Simulation summary

## tetragonal Zr<sub>2</sub>Si(101) slab in I4/mcm, 4.1 Å thick
LDA results
density of states within about 0.2 eV of the Fermi level: 1.064 states/eV per atom

## monoclinic NiCuAl<sub>2</sub> in Cm
r2SCAN results
density of states within about 0.2 eV of the Fermi level: 0.227 states/eV per atom
mean Fermi velocity: 8.524 10⁵ m/s

## RuO2 in P42/mnm, (001) surface, 7.7 Å film
PBEsol results
density of states within about 0.2 eV of the Fermi level: 0.488 states/eV per atom

## orthorhombic ordered PdGe<sub>0.5</sub>Si<sub>0.5</sub>(100) slab in Pmn2<sub>1</sub>, 7.0 Å thick
PBEsol results
density of states within about 0.2 eV of the Fermi level: 0.401 states/eV per atom

## hexagonal close-packed Zn(0001) slab, 9.9 Å thick
PBE+D3(BJ) results
remark: doubtful
density of states within about 0.2 eV of the Fermi level: 0.180 states/eV per atom

## Rh in Fm-3m, (111) surface, 4.4 Å film
r2SCAN results
remark: doubtful
density of states within about 0.2 eV of the Fermi level: 1.752 states/eV per atom

## orthorhombic Si<sub>5</sub>C(100) slab in Imm2, 5.3 Å thick
PBE results
density of states within about 0.2 eV of the Fermi level: 0.548 states/eV per atom

## tetragonal Ni<sub>2</sub>B in I4/mcm
r2SCAN results
density of states within about 0.2 eV of the Fermi level: 0.579 states/eV per atom

## monoclinic AuCuAl<sub>2</sub> in P2<sub>1</sub>/m
PBEsol results
density of states within about 0.2 eV of the Fermi level: 0.232 states/eV per atom

## orthorhombic CaBi<sub>2</sub>(001) slab in Cmcm, 9.0 Å thick
rSCAN results
density of states within about 0.2 eV of the Fermi level: 0.395 states/eV per atom

## cubic MnCo<sub>3</sub>(111) slab in Pm-3m, 3.9 Å thick
PBEsol results
remark: doubtful
density of states within about 0.2 eV of the Fermi level: 2.202 states/eV per atom

## Ta2NbC3 in P-3m1, (10-10) surface, 10.8 Å film
LDA results
density of states within about 0.2 eV of the Fermi level: 0.421 states/eV per atom

## rock-salt ZrN(001) slab, 11.4 Å thick
WC results
density of states within about 0.2 eV of the Fermi level: 0.339 states/eV per atom

## rhombohedral ReRu(11-20) slab in R-3m, 8.1 Å thick
LDA (VWN) results
density of states within about 0.2 eV of the Fermi level: 1.022 states/eV per atom

## tetragonal SrCu<sub>2</sub>Sb<sub>2</sub>(100) slab in P4/nmm, 6.8 Å thick
PBE results
density of states within about 0.2 eV of the Fermi level: 0.394 states/eV per atom

## rhombohedral TaCu(11-20) slab in R-3m, 9.7 Å thick
PBE results
remark: doubtful
density of states within about 0.2 eV of the Fermi level: 0.752 states/eV per atom

## orthorhombic Fe<sub>2</sub>C in Pnnm
PBE results
density of states within about 0.2 eV of the Fermi level: 0.772 states/eV per atom
spin polarisation near the Fermi level: -52.89 %
largest spin moment on one atom: 1.609 μB

## tetragonal RuCoNiCu(100) slab in I-4m2, 5.3 Å thick
PBEsol results
density of states within about 0.2 eV of the Fermi level: 1.840 states/eV per atom

## monoclinic ZrGeSi(001) slab in C2/c, 4.5 Å thick
PBE results
density of states within about 0.2 eV of the Fermi level: 0.683 states/eV per atom

## ZrHfC2 in R-3m
PBEsol results
density of states within about 0.2 eV of the Fermi level: 0.149 states/eV per atom

## rock-salt TiC(001) slab, 6.4 Å thick
revPBE results
density of states within about 0.2 eV of the Fermi level: 0.190 states/eV per atom

## MnPdGe in P-62m, (10-10) surface, 16.0 Å film
r2SCAN results
density of states within about 0.2 eV of the Fermi level: 0.342 states/eV per atom
spin polarisation near the Fermi level: -17.45 %
largest spin moment on one atom: 3.843 μB

## orthorhombic PtPdGe<sub>2</sub> in Pmn2<sub>1</sub>
PBE results
density of states within about 0.2 eV of the Fermi level: 0.254 states/eV per atom

## CoCuSi<sub>2</sub>, (010)-oriented film, about 11 Å thick, orientation given in the ordered crystal's axes, with lithium in place of the outermost copper
rev-vdW-DF2 results
density of states within about 0.2 eV of the Fermi level: 0.409 states/eV per atom

## monoclinic PtPdGeSi in P2<sub>1</sub>/m
r2SCAN results
density of states within about 0.2 eV of the Fermi level: 0.241 states/eV per atom

## tetragonal ordered Hf<sub>1.5</sub>Ti<sub>0.5</sub>CN(110) slab in P4mm, 6.8 Å thick
PBE results
density of states within about 0.2 eV of the Fermi level: 0.260 states/eV per atom

## Th3Si2 in P4/mbm
r2SCAN+SOC results
density of states within about 0.2 eV of the Fermi level: 0.772 states/eV per atom

## MoP in P-6m2, (11-20) surface, 9.6 Å film
WC results
density of states within about 0.2 eV of the Fermi level: 0.901 states/eV per atom

## theta-CuGa2 in P4/mmm, (001) surface, 11.5 Å film
PBE results
density of states within about 0.2 eV of the Fermi level: 0.393 states/eV per atom

## Fe<sub>3</sub>Ni<sub>2</sub>, (0001)-oriented film, t<sub>film</sub> ≈ 8 Å, surface ∥ parent {111}_cubic, outermost Fe → W
WC results
density of states within about 0.2 eV of the Fermi level: 1.115 states/eV per atom
spin polarisation near the Fermi level: -18.96 %
largest spin moment on one atom: 2.396 μB

## PdNi<sub>3</sub>, (110)-oriented film, t<sub>film</sub> ≈ 8 Å, surface ∥ parent {111}_cubic, outermost Pd → Pt
PBE results
density of states within about 0.2 eV of the Fermi level: 1.704 states/eV per atom
spin polarisation near the Fermi level: -78.93 %
largest spin moment on one atom: 0.769 μB

## MnP-type NiSi(100) slab in Pnma, 7.7 Å thick
PBE results
density of states within about 0.2 eV of the Fermi level: 0.554 states/eV per atom